DFT results

transition-state theory on r2SCAN+rVV10 gives the reaction O-H* + Ru(EtCp)2 → O-Ru(EtCp)* + EtCpH (Ru(EtCp)2 = bis(ethylcyclopentadienyl)ruthenium) at a full inhibitor layer of bis(dimethylamino)dimethylsilane (bound by SiMe2(NMe2)2 + H* → SiC4H12N* + C2H7N; 2.1 per nm²) on a-SiO₂ slab with 4.1 surface OH per nm² (1.45 nm² supercell, gas pressure 10 Pa) (remark: not checked against measurements; one patch of a glass that a learned potential made; the slab has a lower form; with estimated vibrations) a log10 k_des (k_des in s⁻¹) for the gaseous product at 250 °C of 12.8 and a log10 of the reaction probability at 250 °C of -30.1.